Calculated properties

HSE06 (partly with r²SCAN force constants) + T-matrix and Boltzmann transport gives Al_C in 3C-SiC (charge state +1, 2 unpaired electrons, free-carrier scattering neglected, defect concentration 1 × 10²⁰ cm⁻³, T = 300 K, RTA) (remark: the same calculation in r2SCAN missed its lab check on dopants that give free carriers; the defect's scattering is probably a little low; leaves out scattering by the defect's spin or reorientation; may not be converged in the phonon mesh; rough, as its electronic state depends on the k-points) a phonon frequency (below which 50% of the heat is carried) of 1.9 THz and a phonon mean free path (below which 50% of the heat is carried) of 3400 nm.